Simulation summary

r²SCAN run on orthorhombic KCrMnO4 (Pnma, No. 62) finished: max. atomic spin moment ms = 3.340 μB
revPBE run on C15 SrPd2 finished: average DOS within approximately ±0.2 eV of the Fermi level = 0.448 states/eV per atom
PET-OMat-S (machine-learned potential) run on trigonal HfWC (P3m1, No. 156) finished: bulk modulus K = 219 GPa
r²SCAN run on trigonal SnSi5 (P3m1, No. 156), +2.4% shear strain between [0001] and [11-20] finished: elastic strain energy = 2.056 meV atom⁻¹, τ = 1.229 GPa
MACE-MPA-0 (machine-learned potential) run on trigonal In2BP3 (P3m1, No. 156) (remark: without LO-TO splitting) finished: maximum zone-center phonon frequency (no LO-TO splitting) = 601 1/cm
PET-OMat-S (machine-learned potential) run on tetragonal Mg2BiSbN4 (I-4m2, No. 119) finished: volume = 12.7 Å3/atom
GGA-PBE run on CsCl-type nickel monoaluminide finished: second-order elastic constant C44 = 117.9 GPa, intraband plasma frequency ωp (isotropic average) = 7.101 eV, ρ0λ averaged over transport directions = 7.384 10⁻¹⁶ Ω m², Poisson's ratio from the Hill-averaged bulk and shear moduli = 0.305, longitudinal sound speed in the polycrystalline material = 6.595 km s⁻¹, aggregate shear-wave velocity VS = 3.496 km s⁻¹ [experimental value: C44 116.8 GPa (single crystal), Poisson's ratio 0.313 (298 K)]
GGA-PBE run on cubic Pb2ZnReO6 (Fm-3m, No. 225) finished: ρ_calc = 9.618 g/cm³, nearest-neighbor distance averaged over all atoms = 2.134 Å, cell length a = 8.073 Å, average distance from the Pb site to its 12 nearest neighbors = 2.856 Å